Calculated properties

When a Ga atom (bonded to 4 O at 1.81 to 1.91 Å) (the higher in coupling of 2 such) in amorphous InGaZnO4 (cooled at 270 K/ps) (defect-free, quenched sample 6) is calculated with HSE06 on r²SCAN geometries (remark: such values missed their lab check; a learned potential made the glass), the quadrupole coupling C_Q of ⁷¹Ga is 19.1 MHz.